When C16H10O2S (P-1) is calculated with hybrid DFT (HSE06), the calculated min. direct gap is 2.35 eV and the calculated band gap in the presence of spin-orbit coupling is 2.34 eV.

We ran DFT (r2SCAN) on LiSr4Si4N8F (P4nc) and found that its ab-plane hole mass is 2.5 mₑ and its hole effective mass along the c axis is 0.53 mₑ.

We ran r²SCAN+rVV10 on NaPb2PuCl8 (sodium lead plutonium chloride) (P2/m) and found that its Pu atomic magnetic moment μ(Pu) is 4.71 μB.

When intermetallic LiTb5Sn3 (P63/mcm) is calculated with DFT (r2SCAN), the mean Li Bader volume is 4.4 Å3, the mean Tb Bader volume is 21.7 Å3 and the mean Sn Bader volume is 42.8 Å3.

We ran r²SCAN+U on NaUTiO5 (sodium uranium titanium oxide) (C2/c) and found that its nearest-neighbour bond length d(Ti–O) is 1.81 Å, its nearest-neighbour bond length d(U–O) is 2.11 Å and its nearest-neighbour bond length d(Na–O) is 2.30 Å.

We ran DFT (r2SCAN) on LaMn2GeP (I4mm) and found that its cell volume per atom is 18.7 Å³/atom.

When Sb3TeSe3 (I-43m) is calculated with r²SCAN+rVV10, the enthalpy of formation is -0.15 eV per atom.

We ran DFT (r2SCAN) on Sr2Ag3Ge (Pmm2) and found that its ⟨ε2^inter⟩ (800–2500 nm) is 21.

When intermetallic CaRuSn4 (I4/mcm) is calculated with DFT (r2SCAN), the C_abs/V of a small sphere in water (400–700 nm) is 13 μm²/μm³ and the C_abs/V of a small sphere in water (700–1350 nm) is 4.1 μm²/μm³.

We ran r²SCAN+rVV10 on Na3YPa2Te6 (sodium yttrium protactinium telluride) (C2/m) and found that its Y 4d orbital occupancy per atom is 1.9, its Pa 6d orbital occupancy per atom is 2.6, its Pa 5f orbital occupancy per atom is 1.9, its DOS-weighted average of E − EF over occupied Pa 5f states is -0.78 eV, its Te 5s orbital occupancy per atom is 1.7 and its DOS-weighted average of E − EF over occupied Te 5s states is -11.71 eV.

When CaMnGe2O7 (C2) is calculated with r²SCAN+U, the Mn 3d orbital occupancy per atom is 4.7, the Mn 3d-band center vs. VBM (occupied states) is -3.89 eV, the Ge 4s orbital occupancy per atom is 0.5, the Ge 4s-band center vs. VBM (occupied states) is -7.30 eV, the Ge 4p orbital occupancy per atom is 0.9 and the Ge 4p-band center vs. VBM (occupied states) is -4.14 eV.

When BaNbO(IO3)5 (Cc) is calculated with r²SCAN+SOC, the VB spin splitting is 0.00 meV and the CB spin splitting is 32 meV.

When V2GeC (R3m) is calculated with DFT (r2SCAN), the compression modulus is 201 GPa. In the lab, V2GeC (MAX phase, P63/mmc) shows a bulk modulus of 165 GPa.

We ran DFT (r2SCAN) on intermetallic Sr2Pd6GaSn (C2/m) and found that its C_abs/V of a small sphere in water (400–700 nm) is 19 μm²/μm³ and its C_abs/V of a small sphere in water (700–1350 nm) is 7.7 μm²/μm³.

We ran DFT (r2SCAN) on intermetallic VGaAl (I4/mmm) and found that its nearest-neighbour bond length d(Ga–Al) is 2.55 Å and its nearest-neighbour bond length d(V–Ga) is 2.66 Å.

When intermetallic Zr2TaAl (P4/mmm) is calculated with DFT (r2SCAN), the avg. Bader charge (Zr) is 0.90 e, the avg. Bader charge (Ta) is -0.92 e and the avg. Bader charge (Al) is -0.89 e.

When MnInZrSe3 (manganese indium zirconium selenide) (Cmcm) is calculated with DFT (r2SCAN), the cell volume per atom is 24.2 Å³/atom.

When intermetallic Au8Zn2Ga (C2/m) is calculated with DFT (r2SCAN), the elastic constant C44 is 38.9 GPa, the elastic constant C55 is 12.1 GPa, the elastic constant C66 is 25.4 GPa, the elastic constant C15 is -10.8 GPa, the elastic constant C25 is -0.2 GPa and the elastic constant C35 is -5.8 GPa.

When SnCl4·2H2O (Pbcn) is calculated with r²SCAN+rVV10, the electron band mass is 0.69 mₑ.

We ran r²SCAN+rVV10 on Br3Cl (P-1) and found that its enthalpy of formation is -0.05 eV per atom.

When MnAlB (manganese aluminum boride) (C2/m) is calculated with DFT (r2SCAN), the enthalpy of formation is -0.19 eV per atom.

We ran DFT (r2SCAN) on intermetallic Sc2ZrAl5 (I4/mmm) and found that its N(EF) is 0.37 per eV per atom.

When ScRh2Ge (I4/mmm) is calculated with DFT (r2SCAN), the N(EF) is 0.25 per eV per atom.

We ran r²SCAN+rVV10 on C13H11F6N4P (P21/m) and found that its hole effective mass along b is 2.1 mₑ and its hole effective mass along the c axis is 2.2 mₑ.